Calculated properties

InGeS (space group P4/nmm), on the lattice of YGeS by MACE-MPA-0 (machine-learned potential) (remark: without LO-TO splitting) → ω_max(Γ) 184 cm^-1